First-principles data

amorphous indium gallium oxide with an atomic In:Ga ratio of 1:2, O atom (bonded to 3 Ga; 2.22 Å from the defect) at an O vacancy (charge +2; the missing O was bonded to 4 Ga; nearest metals Ga at 2.1 Å, Ga at 2.1 Å, Ga at 2.1 Å, Ga at 2.2 Å and Ga at 3.3 Å)
functional: r2SCAN meta-GGA
remark: such values missed their lab check; a learned potential made the glass
electric quadrupole coupling constant C_Q of the O-17 nucleus: 5.65 MHz
asymmetry ηQ of the quadrupole coupling tensor: 0.40

amorphous oxide with a metal composition of In:Ga:Zn = 10:1:1, O atom (bonded to 3 In and 1 Zn; 3.30 Å from the defect) at an O vacancy (charge 0; the missing O was bonded to 3 In; nearest metals In at 1.5 Å, In at 1.9 Å, In at 2.6 Å, In at 3.0 Å and In at 3.5 Å)
functional: HSE06 on r²SCAN geometries
remark: such values missed their lab check; a learned potential made the glass
electric quadrupole coupling constant C_Q of the O-17 nucleus: -2.83 MHz

amorphous InGaZnO4 of low density (5.53 g/cm³), O atom (bonded to 2 Ga and 1 Zn; 3.93 Å from the defect) at an O vacancy (charge +2; the missing O was bonded to 3 Ga and 1 Zn; nearest metals Ga at 2.1 Å, Zn at 2.3 Å, Ga at 2.4 Å, Ga at 2.4 Å and Ga at 3.1 Å)
functional: LAK on r²SCAN geometries
remark: such values missed their lab check; a learned potential made the glass
electric quadrupole coupling constant C_Q of the O-17 nucleus: 4.99 MHz

amorphous oxide with a metal composition of In:Ga:Zn = 1:1:4, O atom (bonded to 1 In, 1 Ga and 1 Zn; 3.88 Å from the defect) at interstitial H (charge +1; as a hydroxyl; nearest metals Ga at 2.5 Å, Zn at 2.5 Å, Zn at 2.5 Å, Zn at 2.6 Å and Zn at 2.9 Å)
functional: r2SCAN meta-GGA
remark: such values missed their lab check; a learned potential made the glass
electric quadrupole coupling constant C_Q of the O-17 nucleus: 5.27 MHz
asymmetry ηQ of the quadrupole coupling tensor: 0.53

amorphous indium gallium oxide with an atomic In:Ga ratio of 3:1, O atom (bonded to 2 In and 1 Ga at 1.93 to 2.16 Å), defect-free quenched configuration #4
functional: r2SCAN meta-GGA
remark: such values missed their lab check; a learned potential made the glass
electric quadrupole coupling constant C_Q of the O-17 nucleus: 3.48 MHz
asymmetry ηQ of the quadrupole coupling tensor: 0.56

amorphous oxide with a metal composition of In:Ga:Zn = 2:1:1, O atom (bonded to 2 In and 1 Ga at 1.87 to 2.13 Å), defect-free quenched configuration #1
functional: LAK on r²SCAN geometries
remark: such values missed their lab check; a learned potential made the glass
electric quadrupole coupling constant C_Q of the O-17 nucleus: 1.99 MHz

amorphous oxide with a metal composition of In:Ga:Zn = 1:3:2, O atom (bonded to 3 Ga at 1.83 to 2.11 Å), defect-free quenched configuration #3
functional: LAK on r²SCAN geometries
remark: such values missed their lab check; a learned potential made the glass
electric quadrupole coupling constant C_Q of the O-17 nucleus: 3.57 MHz

amorphous oxide with a metal composition of In:Ga:Zn = 3:2:1, O atom (bonded to 4 In; 3.01 Å from the defect) at an O vacancy (charge 0; the missing O was bonded to 2 In and 1 Zn; nearest metals In at 1.6 Å, In at 2.3 Å, Ga at 2.8 Å, Zn at 2.9 Å and Ga at 3.4 Å)
functional: LAK on r²SCAN geometries
remark: such values missed their lab check; a learned potential made the glass
electric quadrupole coupling constant C_Q of the O-17 nucleus: 3.46 MHz